Simulation summary

compound, system, method, remark, binding energy (positive if bound) relative to interstitial H 4.8 Å into the GaN (Fermi level at the VBM of GaN) [eV], binding energy (positive if bound) relative to interstitial H 4.8 Å into the GaN (Fermi level at mid-gap of GaN) [eV]
a Ga dangling bond (backed by three N) with added H near the interface of SiO2 on the polar faces of GaN, "0.7 Å into the GaN from interface 1, the Ga face, (0001), of GaN against SiO2", HSE06, one site in one model; a lower structure may be missing; the passivant doesn't stay bonded at the defect; the defect moves or rebonds away from this site; its depth differs with its charge; not checked against measurements, 0.59, 0.59